First-principles data

Crystal	Symmetry	Functional	Mean electron effective mass [m_e]
LaBiAl$_2$O$_6$	R32	revPBE	0.34